antiperovskite Sr₃PbO | rSCAN | isotropic shear modulus μ (Hill approximation) 35.98 GPa | E_VRH 85.56 GPa | elastic modulus C11 85.03 GPa | elastic modulus C12 26.26 GPa | elastic modulus C44 41.19 GPa | Hill-averaged Poisson ratio 0.189
IrCu₃ (#225) | GGA-PBE | atomic volume 12.7 Å³/atom
HfZr₃N₄ (#12), -1.2% uniaxial strain along [100] | GGA-PBEsol | longest center-to-vertex distance in the Hf coordination polyhedron 2.261 Å | strain averaged over the two transverse directions 0.324 %
BaCaHf2O6 (Pmm2) | GGA-PBE | static k value 39.5